Computed values

| Formula | System | Method | Remark | Result |
|---|---|---|---|---|
| a-HfO2 (6.7 OH/nm²) | F atom (in C5HF6O2; bonded to C; one of 6 alike) of reacted hexafluoroacetylacetone (enol) (split into C5HF6O2 (on Hf) and H (on O)), adsorption density 0.84 nm⁻² | r²SCAN ΔSCF on r²SCAN+rVV10 geometries | not checked against measurements; one small patch, and a learned potential made the glass; other products may be lower | shift in fluorine 1s binding energy from that of fluorine bonded to carbon in Hhfac vapor at 1.34 Å from the neighboring heavy atom -1.90 eV; initial-state part of the F 1s shift (relative to F bonded to C in gaseous Hhfac, 1.34 Å from its heavy neighbour) -0.83 eV; final-state (screening) part of the F 1s shift (relative to F bonded to C in gaseous Hhfac, 1.34 Å from its heavy neighbour) -1.07 eV |
| a-Al2O3 (7.2 OH/nm²) | F atom (bonded to W; one of 6 alike) of intact adsorbed WF6, adsorption density 0.90 nm⁻² | PBEsol ΔSCF on r²SCAN+rVV10 geometries | not checked against measurements; one small patch, and a learned potential made the glass; the surface is metastable, as it has a lower form; a bond of the surface opens; less sure, as electrons probably drifted into a level that the hole pulls down | F 1s core-electron binding energy shift (ΔCEBE) relative to F bound to W in an isolated WF6 molecule -2.48 eV |
| Si(100)-(2×1):H with H–Si–Si–H dimers | F atom (in FN; bonded to N) of reacted NF3 (split into FN (on Si) and 2 × F (on Si)), adsorption density 0.85 nm⁻² | PBEsol ΔSCF on r²SCAN+rVV10 geometries | not checked against measurements; other products may be lower; less sure, as electrons probably drifted into a level that the hole pulls down | F 1s core-electron binding energy shift (ΔCEBE) relative to F bound to N in an isolated NF3 molecule -5.08 eV |
| dried amorphous SiO2, with strained, exposed Si and 1.4 free OH per nm² | F atom (bonded to Si of the surface; F-surface Si 1.58 Å) of reacted NF3 (split into FNO (with O from the slab, with no bond to the surface) and 2 × F (on Si)), coverage 0.69 per nm² | PBEsol ΔSCF on r²SCAN+rVV10 geometries | not checked against measurements; one small patch, and a learned potential made the glass; the surface is metastable, as it has a lower form; other products may be lower | F 1s core-electron binding energy shift (ΔCEBE) relative to F bound to N in an isolated NF3 molecule -2.30 eV |